{"compound": "zinc-blende SiGe", "space_group": "F-43m", "system": "P on Si's site next to a vacancy of Ge, an ordered alloy, net spin 1 μB at charge 0 and 0 μB at charge -1", "method": "r2SCAN", "remark": "the same atoms are lower as another defect; such values missed their lab check", "accepting-mode phonon energy ħΩ for charge state 0, along the 0/-1 configuration coordinate [meV]": 12, "Franck–Condon relaxation energy in charge state -1 after a vertical transition from charge state 0 [eV]": 0.34, "mean number of phonons emitted (Huang–Rhys factor) on relaxing in charge state -1 from the charge 0 geometry": 21, "accepting-mode phonon energy ħΩ for charge state -1, along the 0/-1 configuration coordinate [meV]": 16, "emission FWHM at 0 K for electron capture in charge state 0 [eV]": 0.06}
{"compound": "amorphous In-Ga-Zn oxide (In:Ga:Zn = 4:1:1)", "system": "In atom (neighbours O at 2.07, 2.08, 2.16, 2.18, 2.51 and 2.60 Å; nearest metal Zn at 3.01 Å; 6.13 Å from the defect) at an O vacancy holding one H (charge 0; as H on metal; the missing O was bonded to 3 In; nearest metals In at 1.9 Å, In at 2.3 Å, In at 2.8 Å, In at 3.1 Å and Ga at 3.1 Å)", "method": "HSE06 on r²SCAN geometries", "remark": "a learned potential made the glass; the structure isn't a minimum in HSE06; this form is never the stable one in HSE06", "s-orbital spin population in the atom's PAW sphere [electrons]": 0.003, "p-projected spin density integrated over the atomic PAW sphere [electrons]": 0.001, "n_d↑ − n_d↓ in the atom's PAW sphere [electrons]": 0.000}
{"compound": "a-InZnO (In:Zn = 2:1)", "system": "Zn atom (bonded to 4 O; 2.69 Å from the defect) at interstitial H (charge -1; as a hydroxyl; nearest metals Zn at 2.5 Å, In at 2.6 Å, In at 2.6 Å, Zn at 2.7 Å and In at 2.9 Å)", "method": "r2SCAN", "remark": "not checked against measurements; a learned potential made the glass; it may ionize in a larger cell; metals trap two of the electrons, and in HSE06 such forms are almost never as stable as charge +1; includes a lasting rearrangement of the glass; without the cell's charged background, about 0.2 eV higher per unit of positive charge; with the core hole its sign may differ", "initial-state Zn 1s core-level binding energy shift relative to the Zn average in the defect-free film [eV]": 0.06, "change in the atom's initial-state Zn 1s binding energy on introducing the defect [eV]": 0.26}
{"compound": "a-GaZnO (Ga:Zn = 1:2)", "system": "Zn atom (bonded to 4 O; 2.38 Å from the defect) at interstitial H (charge +1; as a hydroxyl; nearest metals Zn at 2.4 Å, Zn at 2.5 Å, Zn at 2.6 Å, Zn at 3.2 Å and Zn at 3.2 Å)", "method": "HSE06 on r²SCAN geometries", "remark": "such values missed their lab check; a learned potential made the glass", "⁶⁷Zn quadrupole coupling C_Q (eQV_zz/h) [MHz]": 21.4}
{"compound": "wurtzite GaN co-doped with Be (25% of cation sites) and Sn (25% of cation sites)", "system": "zero stress, single Ga24Be12Sn12N48 SQS, lowest-energy unconstrained switching path found, 48 f.u. reversed", "method": "HSE06 on r²SCAN+rVV10 geometries", "remark": "not checked against measurements", "polarization switching barrier [meV per formula unit]": 82.6}
{"compound": "Si3N4 on polar-face GaN", "system": "N atom (bonded to 3 Si at 1.71 to 1.77 Å; 3.6 Å from the defect's centre; 5.3 Å into the amorphous Si3N4 from the interface at the N face (000-1) of GaN) at an N vacancy (charge +1; 3.7 Å into the amorphous Si3N4 from the interface at the Ga face (0001) of GaN) in a stack", "method": "r²SCAN ΔSCF on HSE06 geometries", "remark": "atoms' shifts narrowly missed their lab check; one small model of the interface; includes a wider rearrangement of the stack; a lower structure may be missing; includes this model's interface dipole", "N 1s binding energy minus its average over interior sites of the GaN without the defect [eV]": 0.21}
{"compound": "SiO2 on Si(001) (model 3)", "system": "Si atom (bonded to 1 H at 1.49 Å and 3 Si at 2.27 to 2.36 Å; bonded to the added H; 2.0 Å into the Si from the interface) at a Si vacancy with added H (charge +1; 3.1 Å into the Si from the interface) in a stack", "method": "HSE06 ΔSCF", "remark": "atoms' shifts narrowly missed their lab check; one small model of the interface; atoms move off their sites; the frozen core made Si's shifts 12% too large in test molecules", "ΔE_B(Si 2p) relative to the same atom in the defect-free system [eV]": 0.23}
{"compound": "second intermediate in the aqueous cleavage of the Ge-N bond of GeF3-NH2 (a cluster model of the oxidised surface of a nitride of Ge) by HF2⁻", "system": "3 further explicit waters, etchant at 1 mol/L, associative path; at this point: adduct", "method": "B3LYP-D4/C-PCM", "length of the Ge–N bond to the leaving group [Å]": 1.866, "new Ge–O bond length [Å]": 1.795, "angle subtended at the central atom by the added group and the leaving group [°]": 120}
{"compound": "amorphous Ga2O3 (a-Ga2O3)", "system": "Ga atom (neighbours O at 1.81, 1.85, 1.87 and 1.88 Å; nearest metal Ga at 2.81 Å; 2.11 Å from the defect) at an O vacancy (charge +2; the missing O was bonded to 3 Ga; nearest metals Ga at 2.1 Å, Ga at 2.2 Å, Ga at 3.0 Å, Ga at 3.1 Å and Ga at 3.3 Å)", "method": "HSE06 ΔSCF on r²SCAN geometries", "remark": "not checked against measurements; a learned potential made the glass; without the cell's charged background, about 0.2 eV higher per unit of positive charge", "E_B(Ga 2p) − ⟨E_B(Ga 2p, defect-free film)⟩ [eV]": 0.68}
{"compound": "gaseous Sn(NH2)3", "system": "name: triamidotin", "method": "binary-encounter-Bethe (BEB) theory on G0W0 levels//ωB97X-D3(BJ)", "remark": "not checked against measurements", "total electron ionization cross section at 8 eV [Å²]": 0.0382, "total electron ionization cross section at 10 eV [Å²]": 0.391, "total electron ionization cross section at 12 eV [Å²]": 1.31, "total electron ionization cross section at 15 eV [Å²]": 2.95, "total electron ionization cross section at 20 eV [Å²]": 5.84, "total electron ionization cross section at 30 eV [Å²]": 9.67}
{"compound": "amorphous SiO2 with 4.1 OH per nm²", "system": "reaction O-H* + O-NbF4* → (O)2NbF3* + HF (later ligand exchange; following O-H* + NbF5 → O-NbF4* + HF; the grafted Nb is bonded to one O and one OH of the surface), 1.45 nm² cell", "method": "transition-state theory on ωB97M-V//r²SCAN+rVV10 with a CCSD(T) cluster correction", "remark": "r2SCAN+rVV10 missed its lab check on barriers; a lower path may exist; one patch of a glass that a learned potential made; the products lie above the transition state; the saddle may be that of another motion", "log10 of the rate constant in s⁻¹ at 100 °C": -0.7, "log10 of the rate constant in s⁻¹ at 200 °C": 2.4, "log10 of the rate constant in s⁻¹ at 300 °C": 4.4, "log10 of the rate constant in s⁻¹ at 400 °C": 5.8}
{"compound": "quartz-type germanium dioxide", "system": "germanium monovacancy adjacent to fluorine incorporated on the oxygen sublattice, charge 0, spin 1/2, about C1 symmetry, nucleus: Ge with 4 O at 1.73 to 1.74 Å, 4.39 Å from the atom with the most spin", "method": "HSE06", "remark": "the isotropic part lacks core polarization", "germanium-73 hyperfine tensor eigenvalue closest to zero [MHz]": 0.82, "intermediate-magnitude principal value of the ⁷³Ge hyperfine tensor [MHz]": 0.85, "principal component of A(⁷³Ge) with the largest absolute value [MHz]": 0.87}
{"compound": "the gas-phase ligand exchange GeH4 + SiH2I2 → GeH3I + SiH3I", "method": "PW6B95-D3(BJ)//ωB97X-D3(BJ)", "remark": "not checked against measurements", "298 K reaction enthalpy [kJ mol⁻¹]": 1.3}
{"compound": "a-InGaO (In:Ga = 1:2)", "system": "O atom (neighbours Ga at 1.80 Å (which has 4 O), Ga at 1.90 Å (4 O), In at 2.20 Å (5 O); 2.41 Å from the defect) at interstitial H (charge -1; as H on metal; nearest metals Ga at 1.7 Å, In at 1.9 Å, In at 2.4 Å, Ga at 2.9 Å and Ga at 3.4 Å)", "method": "HSE06 ΔSCF on r²SCAN geometries", "remark": "not checked against measurements; a learned potential made the glass; usually not the lowest form at this charge; without the cell's charged background, about 0.2 eV higher per unit of positive charge", "E_B(O 1s) − ⟨E_B(O 1s, defect-free film)⟩ [eV]": -0.58}
{"compound": "Fe interstitial close to the Si(001)/Si4O5N2 interface", "system": "0.2 Å into the Si from interface 2, bonded to 1 N + 4 Si at charge +2, bonded to 1 N + 5 Si at charge -1", "method": "HSE06", "remark": "one site in one model; this method missed its lab check", "isotropic 57Fe hyperfine parameter at the most spin-polarized atom in charge state +1 [MHz]": -12.0}
{"compound": "CHCHCCHC(a) → CHCHCCC(a) + H(a) on CoSi2(110)-Co/Si", "method": "rev-vdW-DF2", "remark": "not checked against measurements", "surface reaction energy ΔE, each adsorbate in its own cell [eV]": 0.55}
{"compound": "fluorinated wurtzite ZnO(10-10) with 11.9 F per nm²", "system": "W atom (in F6W; bonded to 6 F, and to O of the surface) of reacted WF6 (split into F5W (on O and Zn) and F (on Zn)), areal coverage of 0.75 per square nanometer", "method": "PBEsol ΔSCF on r²SCAN+rVV10 geometries", "remark": "not checked against measurements; the surface is metastable, as it has a lower form; other products may be lower; less sure, as electrons probably drifted into a level that the hole pulls down; less sure for a transition metal in a compound", "W 4f7/2 core-level shift with respect to W bound to 6 F atoms in gaseous WF6 [eV]": -2.02}
{"compound": "CH* dissociation to C* and H* on Ni2Al3(10-11) terminated by Al", "method": "RPBE//rev-vdW-DF2", "remark": "not checked against measurements", "surface reaction energy ΔE, each adsorbate in its own cell [eV]": 0.61}
{"compound": "GaAlSb2", "space_group": "#115", "system": "niobium incorporated on the aluminum sublattice, ordered phase of the alloy", "method": "HSE06", "only stable charge state [e]": 0.00}
{"compound": "gaseous Co(SiCl3)(CO)2", "system": "name: dicarbonyl(trichlorosilyl)cobalt", "method": "G0W0@ωB97X-D3(BJ)//ωB97X-D3(BJ)", "remark": "not checked against measurements; a ground state's spin is unsure", "binding energy of the occupied level numbered 19 from the HOMO, degenerate sets counted once [eV]": 13.0, "binding energy of the occupied level numbered 20 from the HOMO, degenerate sets counted once [eV]": 13.1, "binding energy of the occupied level numbered 21 from the HOMO, degenerate sets counted once [eV]": 13.9, "binding energy of the occupied level numbered 22 from the HOMO, degenerate sets counted once [eV]": 13.9, "binding energy of the occupied level numbered 23 from the HOMO, degenerate sets counted once [eV]": 14.0, "binding energy of the occupied level numbered 24 from the HOMO, degenerate sets counted once [eV]": 15.7}
{"compound": "GeO2/Ge(001) system with nitrogen incorporation", "system": "Ge atom (bonded to 3 Ge at 2.53 to 2.64 Å; 0.0 Å from the defect's centre; 0.5 Å into the Ge from the interface) at a Ge dangling bond (backed by three Ge) (charge -1; 0.5 Å into the Ge from the interface) in a stack", "method": "HSE06", "remark": "one small model of the interface", "IAO atomic charge of germanium in the electronic ground state [e]": -0.07}
{"compound": "alpha-alumina", "space_group": "#167", "system": "zinc incorporated on the aluminum sublattice adjacent to carbon incorporated on the aluminum sublattice, charge +3, spin 3/2, about C3 symmetry, nucleus: Al with 6 O at 1.84 to 2.00 Å, 1.86 Å from the atom with the most spin, mean of 3 alike", "method": "PBEsol on HSE06 geometries", "remark": "a state with opposed spins is lower; the ground state is unsure; the isotropic part lacks core polarization", "²⁷Al isotropic hyperfine coupling constant [MHz]": -5.94, "b(²⁷Al) = (A_∥ − A_iso)/2 [MHz]": 0.30}
{"compound": "a-InZnO (In:Zn = 1:2)", "system": "Zn atom (neighbours O at 1.95, 1.96, 1.99 and 1.99 Å; nearest metal Zn at 2.91 Å), pristine, quenched model 7", "method": "HSE06 ΔSCF on r²SCAN geometries", "remark": "not checked against measurements; a learned potential made the glass", "E_B(Zn 2p) − ⟨E_B(Zn 2p, defect-free film)⟩ [eV]": -0.16}
{"compound": "Ge at the coincidence interface of Mo(110) with TiN(001)", "system": "one solute atom per 0.84 nm², matched at 12:10 surface cells, rotated by 26.2°, TiN strained by -1.9% and -4.1%", "method": "PBEsol", "remark": "not checked against measurements; an idealized interface, with no sites tried inside the TiN", "solute segregation energy to the lowest-energy site from a substitutional site in bulk Mo (negative if bound) [eV]": -1.13}
{"compound": "protonolysis reaction Ta(CH3)3ClF(g) + HF(g) → Ta(CH3)3F2(g) + HCl(g)", "method": "transition-state theory with Eckart tunneling on PBE0-D3(BJ)//ωB97X-D3(BJ)", "remark": "the same calculation in ωB97M-V missed its lab check on rates", "common logarithm of the high-pressure limiting rate coefficient in cm³ molecule⁻¹ s⁻¹ at 100 °C": -16.8, "common logarithm of the high-pressure limiting rate coefficient in cm³ molecule⁻¹ s⁻¹ at 200 °C": -16.1, "common logarithm of the high-pressure limiting rate coefficient in cm³ molecule⁻¹ s⁻¹ at 300 °C": -15.6, "common logarithm of the high-pressure limiting rate coefficient in cm³ molecule⁻¹ s⁻¹ at 400 °C": -15.2}
{"compound": "gaseous TiPh(OMe)3", "system": "name: trimethoxo(phenyl)titanium", "method": "ωB97M-V without VV10//ωB97X-D3(BJ)", "permanent dipole moment [D]": 1.89}
{"compound": "cubic diamond (carbon)", "system": "substitutional osmium atom, charge -1, spin 1/2, about C3v symmetry, nucleus: C with 3 C at 1.50 Å and 1 Os at 1.82 Å, 1.82 Å from the atom with the most spin", "method": "DD-PBE0 on HSE06 geometries", "isotropic ¹³C hyperfine coupling constant [MHz]": 72.9, "¹³C anisotropic hyperfine parameter b (A∥ = a + 2b) [MHz]": 21.4, "net unpaired spin inside the atomic Voronoi polyhedron [electrons]": 0.176}
{"compound": "Hf0.5Zr0.5O2/SiO2 on Si(001)", "system": "Si atom (bonded to 4 O at 1.57 to 1.70 Å; 3.5 Å from the defect's centre; 0.9 Å into the amorphous Hf0.5Zr0.5O2 from the SiO2/Hf0.5Zr0.5O2 interface nearest the channel's lower face) at an O vacancy (charge +2; 2.3 Å into the amorphous SiO2 from the SiO2/Hf0.5Zr0.5O2 interface nearest the channel's lower face) in a stack", "method": "r²SCAN ΔSCF on HSE06 geometries", "remark": "atoms' shifts narrowly missed their lab check; one small model of the interface; includes a wider rearrangement of the stack; atoms move off their sites; a final state kept from drawing electrons into an empty level; the frozen core made Si's shifts 12% too large in test molecules; includes this model's interface dipole", "Si 2p CLS vs. the average BE inside defect-free Si [eV]": 3.69}
{"compound": "rutile SnO2", "space_group": "P42/mnm", "system": "Sb on Sn's site next to Zn on Sn's site, charge 0, spin 1/2, about Cs symmetry, nucleus: Sn with 6 O at 2.01 to 2.08 Å, 4.69 Å from the atom with the most spin", "method": "DD-PBE0 on HSE06 geometries", "net unpaired spin inside the atomic Voronoi polyhedron [electrons]": 0.000}
{"compound": "Ti-doped polar orthorhombic Hf0.5Zr0.5O2 (Pca2₁) with Ti on 12.5% of cation sites", "system": "(001) film with ε_xx = ε_yy = -2% in the film plane, one Hf14Zr14Ti4O64 SQS supercell, all polar units switched together via the tetragonal phase", "method": "PBEsol", "remark": "the same calculation in r2SCAN+rVV10 missed its lab check; real films switch at far lower fields", "intrinsic coercive field for forward switching, from the steepest slope of the energy path [MV/cm]": 16.1, "homogeneous-switching coercive field from the path's steepest slope, backward [MV/cm]": 15.5}
{"compound": "silylation reaction SiHCl3 + Rh(acac)(cod) → Hacac + Rh(SiCl3)(cod) in the gas phase", "system": "Hacac: acetylacetone (enol), acac: acetylacetonate, cod: 1,5-cyclooctadiene", "method": "ωB97M-V//ωB97X-D3(BJ)", "remark": "not checked against measurements", "relative enthalpy ΔH of the singlet TS in step 2 of 2 at 298 K (separated reactants as zero) [kJ mol⁻¹]": 64.8}
{"compound": "4H-silicon carbide", "space_group": "#186", "system": "oxygen in an interstitial position adjacent to magnesium incorporated on the silicon sublattice, 4H polytype, charge 0, on the C site with 4 Si at 1.88 to 1.90 Å and the Si site with 4 C at 1.88 to 1.89 Å, atom: O with 1 C at 1.32 Å, 1 Si at 1.67 Å and 1 Mg at 1.97 Å, part of the defect", "method": "HSE06 ΔSCF on r²SCAN geometries", "remark": "such values missed their lab check; less sure, as charge may have moved towards the hole", "O 1s core-level shift with respect to O_C in the +2 charge state [eV]": -0.93}